Relaxed structures from a DFT study of a free-standing (010) film of 6 cation layers cut from polar orthorhombic (Pca21) ZrO2; polar axis c, with 1 × (O replaced by 2 Cl) on each face per 27 Å² cell

They can include metastable forms, forms that only their symmetry keeps from distorting, and reference structures, such as a clean host or a free molecule. Many lattices were held, and may come from another functional. Learned potentials proposed many of the starting structures, and made any amorphous part.

A film (4 Cl, 22 O and 12 Zr atoms), relaxed in r2SCAN+rVV10:
38
Lattice="5.0847 0 0 0 5.2732 0 0 0 30.1" pbc="T T F"
Cl 2.717 1.114 6.991
Cl 4.965 4.161 6.976
O 0.246 1.623 7.923
Zr 1.109 0.161 8.808
Zr 3.888 2.475 8.812
O 2.547 4.05 9.706
O 5.082 3.873 9.866
O 2.493 1.361 10.041
O 5.016 1.271 10.327
Zr 1.272 2.788 11.179
Zr 3.748 5.093 11.154
O 3.099 3.311 12.139
O 0.553 4.566 12.176
O 3.08 0.703 12.855
O 0.574 1.957 12.911
Zr 1.24 0.163 13.869
Zr 3.799 2.471 13.877
O 2.524 4.043 14.843
O 5.069 3.86 14.867
O 2.527 1.406 15.235
O 5.066 1.224 15.259
Zr 1.257 2.796 16.225
Zr 3.782 5.104 16.233
O 3.116 3.309 17.191
O 0.537 4.562 17.248
O 3.094 0.7 17.927
O 0.555 1.954 17.963
Zr 1.204 0.174 18.948
Zr 3.814 2.478 18.923
O 2.473 3.994 19.775
O 5.034 3.906 20.062
O 2.538 1.393 20.236
O 0.002 1.216 20.395
Zr 1.345 2.791 21.291
Zr 3.65 5.104 21.294
O 2.786 3.644 22.181
Cl 2.414 1.104 23.124
Cl 0.172 4.151 23.111
